Computed values

r2SCAN+rVV10 gives Mn substituting for Al at the coincidence interface of Al-terminated θ-CuAl2(001) with two sheets of graphene (most stable site, one solute atom per 1.08 nm², matched at 3:20 surface cells, rotated by 15°, graphene strained by 3.5% and -0.4%) (remark: an idealized interface, with no sites tried inside the graphene) a closest Mn-Cu separation at the solute atom of 2.58 Å, a closest Mn-Al separation at the solute atom of 2.66 Å, a Hirshfeld spin moment of the Mn solute of 3.74 μ_B and a site volume of the Mn solute from Voronoi tessellation of 15.0 Å^3.